Computed values

formula	case	theory	remark	result
gaseous GeMe3(OPh)	name: trimethyl(phenoxy)germane	ωB97M-V//ωB97X-D3(BJ)	-	energy change of the cation on relaxation from the neutral geometry -0.71 eV
gaseous MgClBr	name: bromochloromagnesium	ωB97M-V//ωB97X-D3(BJ)	-	energy change of the cation on relaxation from the neutral geometry -0.33 eV; anion relaxation energy (E_relaxed − E_neutral geometry) -0.53 eV
gaseous VI2	name: vanadium diiodide	ωB97M-V//ωB97X-D3(BJ)	spin-contaminated	energy change of the cation on relaxation from the neutral geometry -0.37 eV
gaseous Ga(OMe)	name: methoxogallium	ωB97M-V//ωB97X-D3(BJ)	-	energy change of the cation on relaxation from the neutral geometry -0.37 eV